Simulation summary

Calculations on the point defect Mn(Si) in CoSi2 in #225 (chemical potentials bounded by the elemental phases or spontaneous vacancy formation, competing compounds not considered) with DFT-r2SCAN (remark: not checked against measurements) yield a defect formation energy of dissolved Mn, Co-rich chemical potentials, bulk Mn reference of 0.18 eV and a defect formation energy of dissolved Mn, Si-rich chemical potentials, bulk Mn reference of 0.80 eV.
With r²SCAN on r²SCAN+rVV10 geometries, we obtain for one He atom in densified glassy SiO2 (lowest-energy interstitial site of one cell, centre 3.01 Å from the nearest pristine host atom, shortest contact with the host He···O 3.01 Å) (remark: not checked against measurements; the glass is a bond-switching model) a solution energy E_sol (gas-phase reference, negative = bound) of 0.00 eV.
With PBEsol on r²SCAN geometries, we obtain for interstitial Ni in TiTaN2 in I41/amd (an ordered alloy) (remark: not checked against measurements) a dissolution energy of Ni, referenced to bulk Ni of 5.93 eV.
With rev-vdW-DF2 on r²SCAN+rVV10 geometries, we obtain for one HCl molecule in Si27C18O45H54 model of organosilicate glass (SiCOH) with a methyl-to-silicon ratio of 2:3 (lowest-energy interstitial site of one cell, centre 2.73 Å from the nearest pristine host atom, shortest contact with the host H···O 1.92 Å) (remark: not checked against measurements; the glass is a bond-switching model) a solution energy E_sol (gas-phase reference, negative = bound) of -0.51 eV.
With r²SCAN+rVV10 on r²SCAN geometries, we obtain for Mo_i in amorphous Ta2O5 (charge q = +6, EF − E_VBM = Eg/2, mean of the per-cell minimum-energy sites) (remark: not checked against measurements; a learned potential made the glass) a dissolution energy relative to bulk Mo of -1.82 eV and an insertion energy relative to an isolated Mo atom of -7.80 eV.
Calculations on an extra Ru atom in amorphous W36Si14N50 (relaxed from the largest voids, mean over sites) with RPBE on r²SCAN geometries (remark: not checked against measurements; a learned potential made the glass; the glass settled further at some sites) yield a dissolution energy relative to bulk Ru of 1.01 eV.
With r²SCAN+rVV10 on r²SCAN geometries, we obtain for Cu_i in amorphous HfAl2O5 (charge q = +2, EF − E_VBM = Eg/2, mean of the per-cell minimum-energy sites) (remark: not checked against measurements; a learned potential made the glass; the glass settled further in some cells) a dissolution energy relative to bulk Cu of 1.61 eV and an insertion energy relative to an isolated Cu atom of -2.53 eV.
Calculations on an extra In atom in amorphous SiO2 (charge +1, Fermi level at mid-gap, mean over cells' lowest sites) with PBEsol on r²SCAN geometries (remark: not checked against measurements; a learned potential made the glass) yield a dissolution energy relative to bulk In of 0.60 eV and an insertion energy relative to an isolated In atom of -2.12 eV.
Calculations on Mo_i in amorphous Ti42C17N41 (atom relaxed after insertion at the largest voids, unweighted mean over sites) with DFT-r2SCAN (remark: not checked against measurements; a learned potential made the glass) yield a dissolution energy relative to bulk Mo of 0.68 eV.
Calculations on H trapped at a vacancy of V in V2N in P-31m (H next to 5 V and 2 N, including the vacancy's formation, H taken from H2 gas, removed V referred to the pure element) with RPBE on rescaled r²SCAN geometries (remark: not checked against measurements) yield an E_sol (no ZPE) of 2.39 eV and a ΔE_sol (with r2SCAN ZPE correction) of 2.44 eV.
Calculations on one iodine atom captured by a single vacancy in Ir in #225 (I coordinated by 12 Ir, vacancy formation energy included, I from HI releasing H2) with RPBE on rescaled r²SCAN geometries (remark: not checked against measurements) yield an E_sol (no ZPE) of 4.75 eV and a ΔE_sol (with r2SCAN ZPE correction) of 4.77 eV.
Calculations on Ir_i in amorphous Ta75Si25 (atom relaxed after insertion at the largest voids, unweighted mean over sites) with DFT-r2SCAN (remark: not checked against measurements; a learned potential made the glass) yield a dissolution energy relative to bulk Ir of -0.20 eV.
With PBEsol on rescaled r²SCAN geometries, we obtain for interstitial B in TiSi2 in Fddd (most stable site, B next to 4 Si and 2 Ti, B taken from α-rhombohedral B) (remark: not checked against measurements) an E_sol (no ZPE) of 0.62 eV.
Calculations on one H2 molecule in amorphous SiOCN containing 11 atomic percent hydrogen (modeled as Si40O40N18C10H14) (most stable site in a single supercell, center 2.95 Å from the nearest unperturbed host atom, shortest guest–host distance d(H–H) = 2.84 Å) with r²SCAN on r²SCAN+rVV10 geometries (remark: not checked against measurements; the glass is a bond-switching model) yield a solution energy E_sol (gas-phase reference, negative = bound) of -0.05 eV.
Calculations on the point defect O(i) in Ta2N in #162 (preferred site, O chemical potential from O2(g)) with r²SCAN+rVV10 on rescaled r²SCAN geometries (remark: not checked against measurements) yield an E_sol (no ZPE) of -1.93 eV and a ΔE_sol (with r2SCAN ZPE correction) of -1.90 eV.
With PBEsol on rescaled r²SCAN geometries, we obtain for O bound to the Ni vacancy in NiAl in #221 (O coordination: 4 Al + 1 Ni, vacancy E_f included, O ref.: H2O with H2 evolved, Ni ref.: pure element) (remark: not checked against measurements) an E_sol (no ZPE) of 1.69 eV and a ΔE_sol (with r2SCAN ZPE correction) of 1.45 eV.
Calculations on interstitial In in amorphous SiOCN containing 11% H (charge q = +3, EF − E_VBM = Eg/2, mean of the per-cell minimum-energy sites) with PBEsol on r²SCAN geometries (remark: not checked against measurements; the glass is a bond-switching model; the glass settled further in some cells) yield a dissolution energy relative to bulk In of 6.90 eV and an insertion energy relative to an isolated In atom of 4.17 eV.
Calculations on the point defect Na(Ru) in Ru in #194 with DFT-r2SCAN (remark: not checked against measurements) yield a dissolution energy of Na, referenced to bulk Na of 3.11 eV.
With PBEsol on rescaled r²SCAN geometries, we obtain for F trapped at a vacancy of Al in CuAl2 in I4/mcm (F next to 2 Al, including the vacancy's formation, F taken from F2 gas, removed Al referred to the pure element) (remark: not checked against measurements) an E_sol (no ZPE) of -1.98 eV and a ΔE_sol (with r2SCAN ZPE correction) of -1.96 eV.
With r²SCAN+rVV10 on r²SCAN geometries, we obtain for a single Zn interstitial in low-density amorphous SiO2 (charge q = +1, EF − E_VBM = Eg/2, mean of the per-cell minimum-energy sites) (remark: not checked against measurements; the glass is a bond-switching model) a dissolution energy relative to bulk Zn of 2.22 eV and an insertion energy relative to an isolated Zn atom of 0.54 eV.
Calculations on the point defect Cu(Al) in RuAl in #221 (chemical potentials bounded by the elemental phases or spontaneous vacancy formation, competing compounds not considered) with DFT-r2SCAN (remark: not checked against measurements) yield a defect formation energy of dissolved Cu, Ru-rich chemical potentials, bulk Cu reference of 0.95 eV and a defect formation energy of dissolved Cu, Al-rich chemical potentials, bulk Cu reference of 2.37 eV.
Calculations on an extra Ru atom in amorphous La2Si2O7 (charge +2, Fermi level at mid-gap, mean over cells' lowest sites) with HSE06 on r²SCAN geometries (remark: not checked against measurements; a learned potential made the glass) yield an insertion energy relative to an isolated Ru atom of -3.10 eV.
Calculations on interstitial Co in Nb in Im-3m with PBEsol on r²SCAN geometries (remark: not checked against measurements) yield a dissolution energy of Co, referenced to bulk Co of 2.09 eV.
Calculations on a single La atom inserted into an amorphous SiCN:H network with 39 at.% H (charge q = +2, EF − E_VBM = Eg/2, mean of the per-cell minimum-energy sites) with HSE06 on r²SCAN geometries (remark: not checked against measurements; the glass is a bond-switching model; the glass settled further in some cells) yield an insertion energy relative to an isolated La atom of -2.82 eV.
Calculations on the point defect Mo(i) in TaC in #225 with optB86b-vdW on r²SCAN geometries (remark: not checked against measurements) yield a dissolution energy of Mo, referenced to bulk Mo of 10.63 eV.
With r²SCAN+rVV10, we obtain for one CH4 molecule in amorphous SiN:H containing 20 at.% hydrogen (modeled as Si44N62H26) (most stable site in a single supercell, center 2.09 Å from the nearest unperturbed host atom, shortest guest–host distance d(H–H) = 1.94 Å) (remark: not checked against measurements; the glass is a bond-switching model) a solution energy E_sol (gas-phase reference, negative = bound) of 0.39 eV and a ZPE correction to E_sol of 0.13 eV.
Calculations on Li_i in amorphous Zr2Al2O7 (charge state 0, ground-state site in each structural model, averaged over models) with r²SCAN+rVV10 on r²SCAN geometries (remark: not checked against measurements; a learned potential made the glass; charge or spin leaves the guest in some cells) yield a dissolution energy relative to bulk Li of -0.91 eV and an insertion energy relative to an isolated Li atom of -2.53 eV.
Calculations on Ru_i in amorphous Si4O5N2 (charge q = +2, EF − E_VBM = Eg/2, mean of the per-cell minimum-energy sites) with r²SCAN+rVV10 on r²SCAN geometries (remark: not checked against measurements; a learned potential made the glass) yield a dissolution energy relative to bulk Ru of 5.38 eV and an insertion energy relative to an isolated Ru atom of -1.29 eV.
With DFT-r2SCAN, we obtain for Cl bound to the Al vacancy in OsAl in #221 (4 Al and 3 Os neighbouring Cl, after migration of one Os from its own sublattice to that of Al, energy to create the vacancy included, Cl supplied by HCl liberating H2, Al removed to a pure Al reservoir) (remark: not checked against measurements) an E_sol (no ZPE) of 5.61 eV and a dissolution energy including zero-point vibrational energy of 5.60 eV.
Calculations on an extra Ga atom in porous organosilicate glass (SiCOH) with two methyl groups to three Si (charge q = +1, EF − E_VBM = Eg/2, mean of the per-cell minimum-energy sites) with DFT-r2SCAN (remark: not checked against measurements; the glass is a bond-switching model) yield a dissolution energy relative to bulk Ga of 1.50 eV and an insertion energy relative to an isolated Ga atom of -1.34 eV.
With r²SCAN+rVV10 on rescaled r²SCAN geometries, we obtain for interstitial Cl in W in Im-3m (most stable site, Cl next to 4 W, Cl taken from HCl with release of H2) (remark: not checked against measurements) an E_sol (no ZPE) of 9.27 eV and a ΔE_sol (with r2SCAN ZPE correction) of 9.31 eV.
Calculations on one Ne atom in OH-containing amorphous SiO2 (OH/Si molar ratio 1/6, cell composition Si36O75H6) (lowest-energy interstitial site of one cell, centre 2.92 Å from the nearest pristine host atom, shortest contact with the host Ne···O 2.94 Å) with rev-vdW-DF2 on r²SCAN+rVV10 geometries (remark: not checked against measurements; the glass is a bond-switching model) yield a solution energy E_sol (gas-phase reference, negative = bound) of -0.09 eV.